Computed values

LDA gives Zr₃V₂S₂Se₈ in P3m1 a total magnetic moment per atom of 0.14 μB per atom.